Calculated properties

Cs2La2HfSe6 (C2/m) by r2SCAN+rVV10 => electron density of states mass 0.92 m_e, effective density of conduction states at 300 K 2.2e+19 per cm³, distance to the next conduction band 0.19 eV, hole mass 1.2 m_e, hole density of states mass 2.1 m_e, effective density of valence states at 300 K 7.8e+19 per cm³
Ti2Pt2GaSb (I-42d, No. 122) by r²SCAN => electron density of states mass 1.1 m_e, effective density of conduction states at 300 K 3e+19 per cm³, distance to the next conduction band 0.00 eV, hole mass 1.5 m_e, hole density of states mass 5.3 m_e, effective density of valence states at 300 K 3e+20 per cm³
Sr2PtTiO6 (I4/m) by r²SCAN => electron density of states mass 1.8 m_e, effective density of conduction states at 300 K 6.3e+19 per cm³, distance to the next conduction band 0.14 eV, hole mass 2.0 m_e, hole density of states mass 8.1 m_e, effective density of valence states at 300 K 5.8e+20 per cm³
KNaPaBr6 (P-31c, No. 163) by r2SCAN+rVV10 => electron density of states mass 24 m_e, effective density of conduction states at 300 K 2.9e+21 per cm³, distance to the next conduction band of its spin 0.00 eV, distance to the conduction bottom of the other spin 0.40 eV, hole density of states mass 23 m_e, effective density of valence states at 300 K 2.8e+21 per cm³
C12H10Br4 (P-1, No. 2) by r2SCAN+rVV10 => electron density of states mass 5.7 m_e, effective density of conduction states at 300 K 3.4e+20 per cm³, distance to the next conduction band 0.02 eV, hole mass 3.9 m_e, hole density of states mass 5.6 m_e, effective density of valence states at 300 K 3.3e+20 per cm³
Rb3Y2NpTe6 (C2/m, No. 12) by r2SCAN+rVV10 => electron density of states mass 0.91 m_e, effective density of conduction states at 300 K 2.2e+19 per cm³, distance to the next conduction band of its spin 0.13 eV, distance to the conduction bottom of the other spin 0.15 eV, hole mass 0.90 m_e, hole density of states mass 0.60 m_e
RbLiPb2Br6 (R3, No. 146) by r2SCAN+rVV10 => electron density of states mass 2.6 m_e, effective density of conduction states at 300 K 1e+20 per cm³, distance to the next conduction band 0.09 eV, hole mass 0.69 m_e, hole density of states mass 0.65 m_e, effective density of valence states at 300 K 1.3e+19 per cm³
C22H24O6S2 (P-1) by r2SCAN+rVV10 => electron density of states mass 5.9 m_e, effective density of conduction states at 300 K 3.6e+20 per cm³, distance to the next conduction band 0.06 eV, hole mass 4.5 m_e, hole density of states mass 5.4 m_e, effective density of valence states at 300 K 3.2e+20 per cm³
Ta4Pt5Ge5 (I-4, No. 82) by r²SCAN => electron density of states mass 1.1 m_e, effective density of conduction states at 300 K 2.7e+19 per cm³, distance to the next conduction band 0.23 eV, hole mass 1.7 m_e, hole density of states mass 5.9 m_e, effective density of valence states at 300 K 3.6e+20 per cm³
Al2TeSe2 (I41md, No. 109) by r2SCAN+rVV10 => electron density of states mass 1.1 m_e, effective density of conduction states at 300 K 2.9e+19 per cm³, distance to the next conduction band 0.71 eV, hole mass 2.4 m_e, hole density of states mass 6.7 m_e, effective density of valence states at 300 K 4.4e+20 per cm³
BaSr2H6 (Immm, No. 71) by r²SCAN => electron density of states mass 1.1 m_e, effective density of conduction states at 300 K 2.9e+19 per cm³, distance to the next conduction band 0.84 eV, hole mass 0.42 m_e, hole density of states mass 0.41 m_e, effective density of valence states at 300 K 6.5e+18 per cm³
Sr2CrO3Br (P4/nmm, No. 129) by r2SCAN+U+rVV10 => electron density of states mass 3.8 m_e, effective density of conduction states at 300 K 1.8e+20 per cm³, distance to the next conduction band of its spin 0.01 eV, hole mass 3.7 m_e, hole density of states mass 6.6 m_e, effective density of valence states at 300 K 4.2e+20 per cm³
C17H10BrNO3 (P-1) by r2SCAN+rVV10 => electron density of states mass 5.3 m_e, effective density of conduction states at 300 K 3.1e+20 per cm³, distance to the next conduction band 0.03 eV, hole mass 6.7 m_e, hole density of states mass 7.7 m_e, effective density of valence states at 300 K 5.3e+20 per cm³
KNaHfS3 (C2/m, No. 12) by r²SCAN => electron density of states mass 1.8 m_e, effective density of conduction states at 300 K 6.1e+19 per cm³, distance to the next conduction band 0.18 eV, hole mass 1.1 m_e, hole density of states mass 2.1 m_e, effective density of valence states at 300 K 7.9e+19 per cm³
Y3MnAlS7 (P63, No. 173) by r²SCAN => electron density of states mass 3.0 m_e, effective density of conduction states at 300 K 1.3e+20 per cm³, distance to the next conduction band of its spin 0.01 eV, hole mass 2.7 m_e, hole density of states mass 4.2 m_e, effective density of valence states at 300 K 2.2e+20 per cm³
Rb2PbSnBr6 (P21/c, No. 14) by r2SCAN+rVV10 => electron density of states mass 0.53 m_e, effective density of conduction states at 300 K 9.6e+18 per cm³, distance to the next conduction band 0.13 eV, hole mass 0.29 m_e, hole density of states mass 0.27 m_e, effective density of valence states at 300 K 3.6e+18 per cm³
CsK2LiH4 (Cmcm, No. 63) by r²SCAN => electron density of states mass 0.72 m_e, effective density of conduction states at 300 K 1.5e+19 per cm³, distance to the next conduction band 0.26 eV, hole mass 3.6 m_e, hole density of states mass 6.3 m_e, effective density of valence states at 300 K 4e+20 per cm³
C34H35N3O2 (P1) by r2SCAN+rVV10 => electron density of states mass 10 m_e, effective density of conduction states at 300 K 8.1e+20 per cm³, distance to the next conduction band 0.07 eV, hole mass 9.6 m_e, hole density of states mass 8.9 m_e, effective density of valence states at 300 K 6.7e+20 per cm³
Ca3Ni3(AsO4)4 (P21/c, No. 14) by r2SCAN+U => electron density of states mass 14 m_e, effective density of conduction states at 300 K 1.3e+21 per cm³, distance to the next conduction band of its spin 0.00 eV, hole mass 28 m_e, hole density of states mass 13 m_e, effective density of valence states at 300 K 1.2e+21 per cm³
C15H13F (Cc, No. 9) by r2SCAN+rVV10 => electron density of states mass 2.7 m_e, effective density of conduction states at 300 K 1.1e+20 per cm³, distance to the next conduction band 0.02 eV, hole mass 18 m_e, hole density of states mass 15 m_e, effective density of valence states at 300 K 1.5e+21 per cm³
TlGaF4 (C2/c, No. 15) by r²SCAN => electron density of states mass 0.54 m_e, effective density of conduction states at 300 K 9.9e+18 per cm³, distance to the next conduction band 1.15 eV, hole mass 5.6 m_e, hole density of states mass 15 m_e, effective density of valence states at 300 K 1.5e+21 per cm³
Cs2LiBiBr6 (Fm-3m, No. 225) by r2SCAN+rVV10 => electron density of states mass 1.5 m_e, effective density of conduction states at 300 K 4.8e+19 per cm³, distance to the next conduction band 0.78 eV, hole mass 1.5 m_e, hole density of states mass 5.9 m_e, effective density of valence states at 300 K 3.6e+20 per cm³
NaTl3Pa2Te6 (C2/m, No. 12) by r2SCAN+rVV10 => electron density of states mass 2.6 m_e, effective density of conduction states at 300 K 1.1e+20 per cm³, distance to the next conduction band of its spin 0.07 eV, hole density of states mass 19 m_e, effective density of valence states at 300 K 2.1e+21 per cm³, distance to the next valence band of its spin 0.03 eV
Cs2Pt3S4 (Fmmm) by r2SCAN+rVV10 => electron density of states mass 3.6 m_e, effective density of conduction states at 300 K 1.7e+20 per cm³, distance to the next conduction band 0.14 eV, hole mass 1.5 m_e, hole density of states mass 1.4 m_e, effective density of valence states at 300 K 4.2e+19 per cm³
RbK2AcF6 (C2/m, No. 12) by r²SCAN => electron density of states mass 0.58 m_e, effective density of conduction states at 300 K 1.1e+19 per cm³, distance to the next conduction band 2.13 eV, hole mass 21 m_e, hole density of states mass 17 m_e, effective density of valence states at 300 K 1.7e+21 per cm³
C11H14Cl3NO3 (P21, No. 4) by r2SCAN+rVV10 => electron density of states mass 5.2 m_e, effective density of conduction states at 300 K 2.9e+20 per cm³, distance to the next conduction band 0.03 eV, hole mass 15 m_e, hole density of states mass 8.0 m_e, effective density of valence states at 300 K 5.7e+20 per cm³
CdP4 (P21/c, No. 14) by r²SCAN => electron density of states mass 0.89 m_e, effective density of conduction states at 300 K 2.1e+19 per cm³, distance to the next conduction band 0.35 eV, hole mass 0.27 m_e, hole density of states mass 0.30 m_e, effective density of valence states at 300 K 4.1e+18 per cm³
LiSrInO3 (P21/m) by r²SCAN => electron density of states mass 0.37 m_e, effective density of conduction states at 300 K 5.7e+18 per cm³, distance to the next conduction band 1.92 eV, hole mass 6.7 m_e, hole density of states mass 15 m_e, effective density of valence states at 300 K 1.5e+21 per cm³
MnNpBr5 (C2/c) by r2SCAN+U+rVV10 => electron density of states mass 15 m_e, effective density of conduction states at 300 K 1.5e+21 per cm³, distance to the next conduction band of its spin 0.00 eV, distance to the conduction bottom of the other spin 0.78 eV, hole mass 2.5 m_e, hole density of states mass 2.7 m_e
Cs3Zn2PaO6 (P-3m1, No. 164) by r²SCAN => electron density of states mass 1.9 m_e, effective density of conduction states at 300 K 6.5e+19 per cm³, distance to the next conduction band 0.75 eV, hole mass 2.0 m_e, hole density of states mass 3.4 m_e, effective density of valence states at 300 K 1.6e+20 per cm³
Na6CdO4 (P42/nmc) by r²SCAN => electron density of states mass 0.35 m_e, effective density of conduction states at 300 K 5.2e+18 per cm³, distance to the next conduction band 2.38 eV, hole mass 10 m_e, hole density of states mass 21 m_e, effective density of valence states at 300 K 2.4e+21 per cm³
Rb6Br5F (C2/m) by r2SCAN+rVV10 => electron density of states mass 0.39 m_e, effective density of conduction states at 300 K 6.2e+18 per cm³, distance to the next conduction band 1.86 eV, hole mass 4.5 m_e, hole density of states mass 6.6 m_e, effective density of valence states at 300 K 4.2e+20 per cm³